Calculated properties

compound & symmetry & system & method & remark & result \\
\hline
amorphous indium gallium zinc oxide with an atomic ratio of In:Ga:Zn = 2:2:1 & - & In atom (bonded to 5 O; 3.19 Å from the defect) at interstitial H (charge -1; as a hydroxyl; nearest metals In at 2.5 Å, In at 2.7 Å, Ga at 2.8 Å, In at 2.8 Å and In at 2.9 Å) & HSE06 on r2SCAN geometries & such values missed their lab check, which had only other elements; a learned potential made the glass; metals trap two of the electrons, and in HSE06 such forms are almost never as stable as charge +1 & ¹¹⁵In nuclear quadrupole coupling constant (C_Q) -74 MHz \\
Al3Ru2 & I4/mmm, #139 & - & PBEsol + defect scattering theory & not checked against measurements & ρ_0 per at.% excess Ru (dilute limit, Ru_Al antisite, Wyckoff position 2a) 64.0 micro-ohm cm; dilute-limit residual resistivity increase per at.% of excess Al, off-stoichiometry accommodated by Al antisites on the Ru sublattice 43.6 micro-ohm cm \\
Mg-Ta co-doped wurtzite AlN with 25% Mg and 12.5% Ta on the cation sites & - & (0001) film, -1% epitaxial strain, one Al30Mg12Ta6N48 SQS supercell & PBEsol & the same calculation in r2SCAN+rVV10 missed its lab check & high-frequency dielectric constant perpendicular to the c axis 5.19; out-of-plane optical dielectric constant (parallel to c) 5.61 \\
diffusion of the interstitial C along the Σ3 (112)[1-10] symmetric tilt grain boundary in CsCl-type RuAl & - & - & PBEsol & not checked against measurements & migration activation energy E_a,m parallel to [1-10] 2.18 eV; migration activation energy E_a,m parallel to [11-1] 2.78 eV; lowest activation energy for migration along the boundary minus that in the bulk 0.45 eV; migration barrier in the easiest direction minus the bulk's, plus the segregation energy -0.94 eV \\